Computed values

product complex for the gas-phase ligand-exchange reaction HfI₄ + Al(C₂H₅)₃ → Hf(C₂H₅)I₃ + Al(C₂H₅)₂I, singlet by ωB97X-D3(BJ) -> I–Al Mayer BO (additional inter-reactant bond) 0.64, Hirshfeld group charge Q of the atoms originating from the first reactant 0.09 e